Computed values

Calculations on rhombohedral Sc6IrO12 [R-3, #148] with r2SCAN meta-GGA yield a formation energy per atom of -3.19 eV atom⁻¹. Calculations on β-Mg2V2O7 (at T = 300 K) with r2SCAN meta-GGA yield a median free path ℓ of the phonons that carry heat of 7.0 nm, a median vg of heat-carrying phonons of 3.0 km s⁻¹ and a median τph (heat carriers) of 2.2 ps.